DFT results

With HSE06, we obtain for PbCd2SeTe2 (P3m1) (at 2 GPa) a theoretical energy band gap of 1.09 eV. With r2SCAN, we obtain for Ti4N5 (I4/m) (+3.6% shear strain between [110] and [001]) a theoretical energy band gap of 0.00 eV.